According to r2SCAN+rVV10, a-Ge37Te63 (remark: a learned potential made the glass; this method failed its lab check; its conductivities tend to be low) has a Allen-Feldman thermal conductivity at 300 K of 0.141 W/(m K) and a thermal diffusivity at 300 K of 0.115 mm²/s.

At the r2SCAN+rVV10 level, a-Ge9As5In5Se81 (remark: a learned potential made the glass; this method failed its lab check; its conductivities tend to be low) shows a Allen-Feldman thermal conductivity at 300 K of 0.136 W/(m K) and a thermal diffusivity at 300 K of 0.104 mm²/s.

At the r2SCAN+rVV10 level, amorphous 49SnO2-40.6ZnO-4.2In2O3-6.2GeO2 (mol%) (remark: a learned potential made the glass; this method failed its lab check; its conductivities tend to be low) shows a Allen-Feldman thermal conductivity at 300 K of 0.804 W/(m K) and a thermal diffusivity at 300 K of 0.315 mm²/s.

At the r2SCAN+rVV10 level, amorphous 49.1HfO2-13.2Al2O3-12.6La2O3-25.2TiO2 (mol%) (remark: a learned potential made the glass; this method failed its lab check; its conductivities tend to be low) shows a Allen-Feldman thermal conductivity at 300 K of 0.821 W/(m K) and a thermal diffusivity at 300 K of 0.338 mm²/s.

At the r2SCAN+rVV10 level, amorphous In56Al24Zn20 oxide (remark: a learned potential made the glass; this method failed its lab check; its conductivities tend to be low) shows a Allen-Feldman thermal conductivity at 300 K of 0.773 W/(m K) and a thermal diffusivity at 300 K of 0.305 mm²/s.

At the r2SCAN+rVV10 level, a-As34Ge30Te36 (remark: a learned potential made the glass; this method failed its lab check; its conductivities tend to be low) shows a Allen-Feldman thermal conductivity at 300 K of 0.151 W/(m K) and a thermal diffusivity at 300 K of 0.113 mm²/s.

At the r2SCAN+rVV10 level, a-Al0.56Hf0.44O1.594N0.084 (remark: a learned potential made the glass; this method failed its lab check; its conductivities tend to be low) shows a Allen-Feldman thermal conductivity at 300 K of 0.882 W/(m K) and a thermal diffusivity at 300 K of 0.353 mm²/s.

At the r2SCAN+rVV10 level, amorphous Ta41Hf27Zr27Al5 oxide (remark: a learned potential made the glass; this method failed its lab check; its conductivities tend to be low) shows a Allen-Feldman thermal conductivity at 300 K of 0.832 W/(m K) and a thermal diffusivity at 300 K of 0.341 mm²/s.